Calculated properties

compound & symmetry & case & method & remark & result & lab value \\
\hline
chromium diselenide (CrSe$_2$) & - & two-dimensional structure & DFT (LDA) & - & magnetic moment 0.70 μB per atom & - \\
trigonal ZrTaCN & P3m1 & (0001)-plane biaxial strain: -1.5% & DFT-PBE & - & lattice constant a 3.095 Å; lattice constant c 5.517 Å; density 10.82 g/cm³; mean distance to the nearest neighbour 2.228 Å; shortest distance from Zr to its first shell of neighbours 2.272 Å; longest distance from Zr to its first shell of neighbours 2.317 Å & - \\
C3GeSi6 & R3m & - & GFN1-xTB (tight binding) & - & lowest optical phonon at the zone centre (negative if imaginary) 75.18 cm⁻¹ & - \\
rhombohedral Sn$_7$S$_2$Se$_5$ & R$\bar{3}$m & - & DFT-PBE & - & volume 27.0 Å³ per atom & - \\
tetragonal Mg$_2$Co$_3$Ni$_3$C$_2$ & P$\bar{4}$m2 & - & PET-OMat-S (machine-learned potential) & - & formation energy -0.12 eV per atom & - \\
cubic TiTaRu$_2$ & Fm$\bar{3}$m & at a pressure of 12 GPa & DFT (LDA) & - & lowest optical phonon at the zone centre (negative if imaginary) 184.7 cm⁻¹ & - \\
hexagonal iron monogermanide & - & ferromagnetic (0001) sheets with alternating magnetization & WC & - & magnetic moment 0.00 μB per atom & FeGe (B20, P213): saturation moment per atom = 0.5 μB (bulk, field-saturated helimagnet) \\
trigonal In$_4$Te$_2$SeS & P3m1 & - & HSE06@PBE & doubtful: the step to a band edge, which was taken from another method's bands, may not hold here & calculated band gap 0.00 eV & - \\